First-principles data

compound; symmetry; system; method; remark; result
SiF2I(ads) → SiF2(ads) + I(ads) on Si-terminated tetragonal MoSi2(112); -; -; rev-vdW-DF2; further bonds break past the saddle; "Si-I separation at the saddle point for the dissociating bond 3.79 Å; rigid-slab imaginary frequency at the first-order saddle point, given as a positive number 99 1/cm; transition-state net Bader charge of the adsorbate -1.17 e; ΔE_ZPE‡ for the forward reaction -0.03 eV"
amorphous SiO2 with 4.1 OH per nm²; -; "band of the skeletal bend at N bonded to two C and Hf (mixed with the skeletal bend at Hf bonded to five C, two N and O; one mode per cell) at the reacting site before the step O-H* + O-Hf(C5H5)(NMe2)2* → (O)2Hf(C5H5)(NMe2)* + HNMe2 (earlier: HfCp(NMe2)3 binds at O-H and loses NMe2 as HNMe2), 1.5 nm² cell"; rev-vdW-DF2; "not checked against measurements; one small patch, and a learned potential made the glass; less sure, as it couples to atoms that were held"; IR intensity per cell with the field normal to the surface 2.9 km/mol
IrCl3* + Zn* -> IrCl2* + ZnCl* on Ir (111); -; -; r2SCAN+rVV10//rev-vdW-DF2; "the same calculation in rev-vdW-DF2 missed its lab check; the saddle is only one stage's, and another may be higher; DFT didn't follow the whole path"; activation energy Ea (reference: reactants adsorbed separately) 0.08 eV
gas-phase ion-pair formation e⁻ + Si(nBu)F2 → Si(nBu)F⁺ + F⁻ + e⁻; -; -; CCSD(T)//ωB97X-D3(BJ); not checked against measurements; thermodynamic threshold (T = 0 K) 9.95 eV
alpha-CaF2; -; O incorporated on the F sublattice; DD-RSH-CAM; "the carriers may be the host's own; a charge may not be stable; the host's gap may be too wide; this method missed its lab check"; "E(3+/2+) - E_VBM 2.28 eV; E_CBM - E(3+/2+) 11.06 eV; E(2+/+) - E_VBM 3.28 eV; E_CBM - E(2+/+) 10.06 eV"
β-Si3N4(0001) with 6.0 NH2 and 6.0 NH per nm²; -; etch step (*N)2(*NH)Si(NH2) + HI(g) → (*N)2(*NH)SiI + NH3(g) (HI replacing NH2), 1.50 nm² cell; rev-vdW-DF2//r2SCAN+rVV10; not checked against measurements; "energy change of reaction, separated reactants to products after desorption -0.29 eV; reaction energy with products still adsorbed, relative to the separated reactants -0.54 eV; desorption energy of the volatile product 0.26 eV"
gas-phase addition reaction of MoO2Br2 with HCl giving MoO(OH)Br2Cl; -; -; PW6B95-D3(BJ)//ωB97X-D3(BJ); not checked against measurements; ΔH_rxn at 298 K 4.7 kJ/mol
bond-breaking step that turns adsorbed CH3CH2CH3 into adsorbed CH3CH2CH2 plus hydrogen adatom on Al/Sc-terminated Al3Sc(111); -; -; optB88-vdW//rev-vdW-DF2; the same calculation in rev-vdW-DF2 missed its lab check; "activation energy from the adsorbed reactant 1.38 eV; ETS − E(gas-phase reactant) 0.94 eV"
SiF2/Mo3Si(110) (Si-terminated); -; -; RPBE//rev-vdW-DF2; the same calculation in rev-vdW-DF2 missed its lab check; "adsorption energy E_ads (negative = bound) -1.55 eV; formation energy referenced to gas-phase HF, SiH4 and H2 -2.44 eV"
tetragonal TiSb2; I4/mcm; structure optimized with r2SCAN; r2SCAN with spin–orbit coupling + Boltzmann transport with a constant mean free path; the same calculation in r2SCAN missed its lab check; "apparent carrier density 1/(e·abs(⟨RH⟩)) at 295 K 0.180 ×10²² cm⁻³; μH/λ at 295 K (mean free path λ in nm) 4.80 cm²/(V s)"
polar orthorhombic (Pca21) ZrO2 with Gd on 3.12% of the cation sites and F on 1.56% of the anion sites; -; stress-free, one quasi-random Zr31GdO63F cell; DFT-LDA; -; "tr(ε^S)/3 (static, relative) 24.4; static dielectric tensor component ε11 at fixed strain, with 1 along the long axis a 21.1; clamped static relative permittivity along b 26.5; κ along the polar axis c (static, fixed strain) 25.6"
amorphous In-Ga-Zn-O (In:Ga:Zn = 4:1:1); -; "O atom (bonded to 4 In; 3.44 Å from the defect) at an O vacancy holding one H (charge -1; as H on metal; the missing O was bonded to 1 In and 2 Ga; nearest metals Zn at 1.7 Å, In at 1.8 Å, In at 2.3 Å, In at 2.4 Å and Ga at 3.5 Å)"; HSE06 on r2SCAN geometries; "such values missed their lab check; a learned potential made the glass; metals trap two of the electrons, and in HSE06 such forms are almost never as stable as charge +1"; C_Q (e²qQ/h) of ¹⁷O 0.81 MHz
SnO2 (P42/mnm) with Ce on 6.25% of the Sn sites (1.7×10²¹ cm⁻³); -; periodic array of neutral dopants, at the undoped r2SCAN lattice, no spin-orbit coupling; LAK on r2SCAN geometries; not checked against measurements; "calculated mean energy of the Ce f level in the gap (above the valence band edge) 2.51 eV; calculated bottom of the Ce f level in the gap (above the valence band edge) 2.51 eV; calculated top of the Ce f level in the gap (above the valence band edge) 2.51 eV; filling of the Ce f level in the gap 0.0 %; share on Ce of the Ce f level in the gap 99 %"
Si0.5Ge0.5(100)-(2×1):H (1 H per dimer atom); -; reaction Si-H* + SiH3Me → Si-SiH2Me* + H2 (SiH3Me = methylsilane), 1.22 nm² surface unit cell; ωB97M-V//r2SCAN+rVV10 with a CCSD(T) cluster correction; "r2SCAN+rVV10 missed its lab check on barriers; one random arrangement of the alloy; other bonds change too"; transition-state energy relative to the separated reactants 2.31 eV
AlF2I* on Al/Ir-terminated IrAl(110); -; -; rev-vdW-DF2; "a pose with a barely broken bond is lower; some starts fell apart, so it may be short-lived"; "ΔZPE_ads 0.02 eV; Bader charge on the adsorbate (net) 0.06 e; ΔΦ_ads at an area of 1.02 nm² per adsorbate 0.41 eV; highest adsorbate normal-mode frequency (harmonic approximation) 817 1/cm"
bare Co(0001) slab; -; "surface Co atom (bonded to 9 Co, and to O of the adsorbate; 0.2 Å above the adsorbate-free surface's top heavy atom) beside intact adsorbed iPrOH, adsorbed at a surface density of 1.19 × 10¹⁴ per cm²"; r2SCAN ΔSCF on r2SCAN+rVV10 geometries; "its calibration, in a metal, may not carry over; about the mean of a spin-split line"; Co 2p3/2 XPS peak position on a Fermi-referenced binding-energy scale calibrated with one measured line 778.31 eV
Ru(CO)4/RuAl(100) (Al-terminated); -; -; optB88-vdW//rev-vdW-DF2; the same calculation in rev-vdW-DF2 missed its lab check on binding energies; "harmonic ΔG_ads at 200 °C, 10 Pa -1.75 eV; harmonic ΔG_ads at 300 °C, 10 Pa -1.48 eV; harmonic ΔG_ads at 400 °C, 10 Pa -1.20 eV"
Sc solute atom at the [0001]-tilt Σ7 (21-30) symmetric GB in hexagonal close-packed Ru; -; one impurity atom per 0.61 nm²; RPBE; "only its sign in r2SCAN was checked against measurements; the host has moments that may be an artifact"; Rice-Wang embrittlement energy per solute atom, signed negative for embrittlers and positive for cohesion enhancers, solute at its lowest-energy site on either fracture surface -0.17 eV
reaction SiH3Cl* → SiH2Cl* + H* on Si-terminated ZrSi2(021) (axes c < a < b); -; -; optB88-vdW//rev-vdW-DF2; not checked against measurements; energy change of the surface reaction, each species adsorbed on its own -1.15 eV
substitutional Si on the Mo site in freestanding 2H-MoTe2 monolayer; -; -; rev-vdW-DF2; "its spin or shape changed in this method; such values missed their lab check"; "E(2+/+) - E_VBM -0.53 eV; E_CBM - E(2+/+) 1.63 eV; CTL (+2/+1) w.r.t. vacuum -5.61 eV; E(+/0) - E_VBM -0.06 eV; E_CBM - E(+/0) 1.17 eV; CTL (+1/0) w.r.t. vacuum -5.14 eV"
InP; F-43m; Sc on In's site at the intrinsic stacking fault on (111), charge 0; r2SCAN (VASP); -; "Q_Bader(Sc), site nearest the fault plane 1.7 e; minimum Sc–P separation for the site nearest the fault plane 2.564 Å; off-center displacement of Sc at the site closest to the fault plane 0.02 Å; net atomic charge of Sc from Bader analysis, far from the fault 1.7 e; minimum Sc–P distance far from the fault plane 2.561 Å; off-center displacement of Sc far from the fault 0.00 Å"
the gas-phase silylation Rh(CH2CHCH2)3 + Si2H6 → Rh(CH2CHCH2)2(SiH3) + SiH3CH2CHCH2; -; -; transition-state theory with Eckart tunneling on PW6B95-D3(BJ)//ωB97X-D3(BJ); not checked against measurements; "log10 of the bimolecular rate constant in cm³/(molecule·s) at 100 °C (high-pressure limit) -20.9; log10 of the bimolecular rate constant in cm³/(molecule·s) at 200 °C (high-pressure limit) -19.7; log10 of the bimolecular rate constant in cm³/(molecule·s) at 300 °C (high-pressure limit) -18.9; log10 of the bimolecular rate constant in cm³/(molecule·s) at 400 °C (high-pressure limit) -18.4"
reaction Al(CH3CH(CH2)CH3)2(CH3)* → Al(CH3CH(CH2)CH3)2* + CH3* on Al-terminated γ-TiAl(110); -; -; r2SCAN+rVV10//rev-vdW-DF2; "this method puts whole depositions too far uphill; the slab's lower magnetic state isn't used"; energy change of the surface reaction, each species adsorbed on its own -0.04 eV
bare non-crystalline InGaZnO4; -; "C atom (in C2H6N; bonded to 3 H and N; one of 2 alike) of the adsorbed product of the step Ta(NMe2)5 → Ta(NMe2)4* + NMe2*, adsorbed at a surface density of 0.86 × 10¹⁴ per cm²"; r2SCAN on r2SCAN+rVV10 geometries; "one small patch, and a learned potential made the glass; the product may have lower forms"; "ground-state partial charge on C from Bader analysis 0.29 e; net Bader charge of the core-ionized carbon atom, core-hole charge included -0.77 e; gain in QTAIM electron population of the adsorbate due to the core hole (exaggerates the charge transfer) 0.16; range (max − min) of C 1s shifts over like atoms in the initial-state approximation 0.11 eV"